crystal  symmetry  theory  result
orthorhombic Cu3LaSi  Cmcm  DFT (r2SCAN)  mean Bader basin volume (La) 21.0 Å³; mean Bader basin volume (Cu) 15.5 Å³; mean Bader basin volume (Si) 18.4 Å³
orthorhombic Sn2Ga2Ca3  Immm  DFT (r2SCAN)  mean Bader basin volume (Ca) 16.0 Å³; mean Bader basin volume (Ga) 27.6 Å³; mean Bader basin volume (Sn) 43.9 Å³
orthorhombic Zn2AuBa  Cmcm  DFT (r2SCAN)  mean Bader basin volume (Ba) 29.2 Å³; mean Bader basin volume (Au) 26.9 Å³; mean Bader basin volume (Zn) 21.3 Å³
orthorhombic Ti2La3O7  Fmmm  r2SCAN+U  mean Bader basin volume (La) 19.1 Å³; mean Bader basin volume (Ti) 7.5 Å³; mean Bader basin volume (O) 12.6 Å³
Zr6WRh5  Immm  DFT (r2SCAN)  mean Bader basin volume (Zr) 13.6 Å³; mean Bader basin volume (W) 22.9 Å³; mean Bader basin volume (Rh) 21.8 Å³
Cs2NaFeF6  Fm-3m  r2SCAN+U  mean Bader basin volume (Cs) 30.6 Å³; mean Bader basin volume (Na) 8.7 Å³; mean Bader basin volume (Fe) 7.3 Å³; mean Bader basin volume (F) 14.8 Å³
monoclinic RuSr2LiO6  P2_1/c  DFT (r2SCAN)  mean Bader basin volume (Li) 2.8 Å³; mean Bader basin volume (Sr) 15.7 Å³; mean Bader basin volume (Ru) 8.6 Å³; mean Bader basin volume (O) 12.7 Å³
monoclinic Cr4Nb2Ge3C3  C2/c  DFT (r2SCAN)  mean Bader basin volume (Nb) 12.5 Å³; mean Bader basin volume (Cr) 9.4 Å³; mean Bader basin volume (Ge) 18.0 Å³; mean Bader basin volume (C) 10.7 Å³